formula & system & method & remark & calculated mean energy of the majority-spin Ce f level in the gap (above the valence band edge) [eV] & calculated bottom of the majority-spin Ce f level in the gap (above the valence band edge) [eV] & calculated top of the majority-spin Ce f level in the gap (above the valence band edge) [eV] & filling of the majority-spin Ce f level in the gap [%] & share on Ce of the majority-spin Ce f level in the gap [%] \\
\hline
β-Ga2O3 (C2/m) with 8.33% Ce occupancy of the Ga sublattice (N_Ce = 3.2×10²¹ cm⁻³) & periodic neutral impurity centers, 6 O in the first coordination shell, pristine r2SCAN lattice vectors, non-SOC calculation & HSE06 on r2SCAN geometries & not checked against measurements; the valence band edge is ill-defined & 3.63 & 3.62 & 3.64 & 100 & 98 \\